Simulation summary

LAK with a full core hole on r2SCAN geometries predicts that an O atom (neighbours Zn at 1.89 Å (which has 4 O), Zn at 1.96 Å (4 O), In at 2.05 Å (6 O)) in non-crystalline In–Ga–Zn oxide with [In]:[Ga]:[Zn] = 1:3:6 (non-defective cell, melt-quench realization 4, spectrum broadened by 1 eV, photon energies calibrated using the experimental ZnO peak) (remark: not checked against measurements; a learned potential made the glass) has a peak cross-section of the O K-edge absorption (1st of 2 peaks) of 0.97 Mb and a peak cross-section of the O K-edge absorption (2nd of 2 peaks) of 0.86 Mb.
r2SCAN with a full core hole gives an O atom (neighbours In at 2.06 Å (which has 6 O), In at 2.07 Å (5 O), In at 2.23 Å (6 O)) in amorphous-phase In2O3 (non-defective cell, melt-quench realization 4, spectrum broadened by 1 eV, photon energies calibrated using the experimental ZnO peak) (remark: not checked against measurements; a learned potential made the glass) a peak cross-section of the O K-edge absorption (1st of 2 peaks) of 1.01 Mb and a peak cross-section of the O K-edge absorption (2nd of 2 peaks) of 0.74 Mb.
r2SCAN with half a core hole predicts that an O atom (neighbours Zn at 1.88 Å (which has 4 O), Zn at 1.92 Å (4 O), Zn at 1.98 Å (4 O), Zn at 2.14 Å (5 O); 3.51 Å from the defect) at an O vacancy (charge 0; the missing O was bonded to 1 In, 1 Ga and 2 Zn; nearest metals Zn at 1.7 Å, Zn at 1.7 Å, Ga at 1.7 Å, In at 2.4 Å and In at 3.4 Å) in a-InGaZnO4 model prepared by cooling at 270 K/ps (convolved with a 1 eV broadening function, energies calibrated on the observed peak of ZnO) (remark: not checked against measurements; a learned potential made the glass; includes a lasting rearrangement of the glass) has a peak cross-section of the O K-edge absorption (1st of 4 peaks) of 1.18 Mb, a peak cross-section of the O K-edge absorption (2nd of 4 peaks) of 0.98 Mb, a peak cross-section of the O K-edge absorption (3rd of 4 peaks) of 0.72 Mb and a peak cross-section of the O K-edge absorption (4th of 4 peaks) of 0.57 Mb.
r2SCAN with half a core hole gives an O atom (neighbours Ga at 1.81 Å (which has 4 O), Zn at 2.05 Å (4 O), In at 2.14 Å (6 O)) in non-crystalline In–Ga–Zn oxide with [In]:[Ga]:[Zn] = 4:2:3 (non-defective cell, melt-quench realization 4, spectrum broadened by 1 eV, photon energies calibrated using the experimental ZnO peak) (remark: not checked against measurements; a learned potential made the glass) a peak cross-section of the O K-edge absorption (1st of 3 peaks) of 1.07 Mb, a peak cross-section of the O K-edge absorption (2nd of 3 peaks) of 0.94 Mb and a peak cross-section of the O K-edge absorption (3rd of 3 peaks) of 0.60 Mb.
LAK with a full core hole on r2SCAN geometries gives an O atom (neighbours Ga at 1.81 Å (which has 4 O), In at 2.01 Å (4 O), Zn at 2.02 Å (4 O); 1.88 Å from the defect) at an O vacancy (charge +2; the missing O was bonded to 2 In, 1 Ga and 1 Zn; nearest metals Ga at 2.1 Å, Zn at 2.4 Å, In at 2.4 Å, In at 2.6 Å and Ga at 3.2 Å) in non-crystalline In–Ga–Zn oxide with [In]:[Ga]:[Zn] = 2:1:2 (convolved with a 1 eV broadening function, energies calibrated on the observed peak of ZnO) (remark: not checked against measurements; a learned potential made the glass) a peak cross-section of the O K-edge absorption (1st of 4 peaks) of 1.02 Mb, a peak cross-section of the O K-edge absorption (2nd of 4 peaks) of 0.69 Mb, a peak cross-section of the O K-edge absorption (3rd of 4 peaks) of 0.59 Mb and a peak cross-section of the O K-edge absorption (4th of 4 peaks) of 0.52 Mb.
LAK with a full core hole on r2SCAN geometries gives an O atom (neighbours Zn at 1.92 Å (which has 4 O), In at 2.04 Å (6 O), In at 2.06 Å (6 O)) in non-crystalline In–Ga–Zn oxide with [In]:[Ga]:[Zn] = 5:1:3 (non-defective cell, melt-quench realization 4, spectrum broadened by 1 eV, photon energies calibrated using the experimental ZnO peak) (remark: not checked against measurements; a learned potential made the glass) a peak cross-section of the O K-edge absorption (1st of 4 peaks) of 0.84 Mb, a peak cross-section of the O K-edge absorption (2nd of 4 peaks) of 0.66 Mb, a peak cross-section of the O K-edge absorption (3rd of 4 peaks) of 0.73 Mb and a peak cross-section of the O K-edge absorption (4th of 4 peaks) of 0.37 Mb.
r2SCAN with a full core hole predicts that an O atom (neighbours In at 2.10 Å (which has 6 O), In at 2.12 Å (5 O), In at 2.14 Å (6 O)) in non-crystalline In–Ga–Zn oxide with [In]:[Ga]:[Zn] = 3:1:1 (non-defective cell, melt-quench realization 3, spectrum broadened by 1 eV, photon energies calibrated using the experimental ZnO peak) (remark: not checked against measurements; a learned potential made the glass) has a peak cross-section of the O K-edge absorption (1st of 3 peaks) of 1.14 Mb, a peak cross-section of the O K-edge absorption (2nd of 3 peaks) of 0.72 Mb and a peak cross-section of the O K-edge absorption (3rd of 3 peaks) of 0.62 Mb.
r2SCAN with half a core hole gives an O atom (of a hydroxyl; neighbours Zn at 1.98 Å (which has 4 O), In at 2.17 Å (5 O), Zn at 2.33 Å (5 O); H at 0.996 Å; 1.0 Å from the defect) at interstitial H (charge +1; as a hydroxyl; nearest metals Zn at 2.5 Å, In at 2.6 Å, Zn at 2.6 Å, Zn at 2.6 Å and Zn at 2.6 Å) in amorphous ternary oxide containing indium and zinc in a mole ratio of 1 to 3 (convolved with a 1 eV broadening function, energies calibrated on the observed peak of ZnO) (remark: not checked against measurements; a learned potential made the glass) a peak cross-section of the O K-edge absorption (1st of 2 peaks) of 1.07 Mb and a peak cross-section of the O K-edge absorption (2nd of 2 peaks) of 1.54 Mb.
r2SCAN with half a core hole gives an O atom (neighbours Zn at 1.99 Å (which has 4 O), Zn at 2.07 Å (5 O), In at 2.13 Å (4 O), In at 2.16 Å (4 O); 2.43 Å from the defect) at an O vacancy (charge 0; the missing O was bonded to 4 In; nearest metals In at 2.0 Å, In at 2.0 Å, In at 2.5 Å, In at 3.0 Å and Zn at 3.4 Å) in non-crystalline In–Ga–Zn oxide with [In]:[Ga]:[Zn] = 10:1:1 (convolved with a 1 eV broadening function, energies calibrated on the observed peak of ZnO) (remark: not checked against measurements; a learned potential made the glass; it may ionize in a larger cell) a peak cross-section of the O K-edge absorption (1st of 3 peaks) of 1.11 Mb, a peak cross-section of the O K-edge absorption (2nd of 3 peaks) of 0.60 Mb and a peak cross-section of the O K-edge absorption (3rd of 3 peaks) of 0.64 Mb.
r2SCAN with half a core hole gives an O atom (neighbours Ga at 1.83 Å (which has 4 O), Ga at 1.89 Å (4 O), Zn at 1.92 Å (4 O); 2.41 Å from the defect) at an O vacancy (charge 0; the missing O was bonded to 3 Ga; nearest metals Ga at 1.5 Å, Ga at 1.7 Å, Ga at 2.6 Å, Ga at 3.4 Å and Zn at 3.4 Å) in non-crystalline In–Ga–Zn oxide with [In]:[Ga]:[Zn] = 1:2:1 (convolved with a 1 eV broadening function, energies calibrated on the observed peak of ZnO) (remark: not checked against measurements; a learned potential made the glass) a peak cross-section of the O K-edge absorption (1st of 3 peaks) of 1.49 Mb, a peak cross-section of the O K-edge absorption (2nd of 3 peaks) of 0.83 Mb and a peak cross-section of the O K-edge absorption (3rd of 3 peaks) of 0.51 Mb.
r2SCAN with half a core hole predicts that an O atom (neighbours Ga at 2.05 Å (which has 5 O), In at 2.11 Å (5 O), In at 2.24 Å (6 O), In at 2.29 Å (6 O)) in non-crystalline In–Ga–Zn oxide with [In]:[Ga]:[Zn] = 4:1:1 (non-defective cell, melt-quench realization 1, spectrum broadened by 1 eV, photon energies calibrated using the experimental ZnO peak) (remark: not checked against measurements; a learned potential made the glass) has a peak cross-section of the O K-edge absorption (1st of 3 peaks) of 1.05 Mb, a peak cross-section of the O K-edge absorption (2nd of 3 peaks) of 1.00 Mb and a peak cross-section of the O K-edge absorption (3rd of 3 peaks) of 0.95 Mb.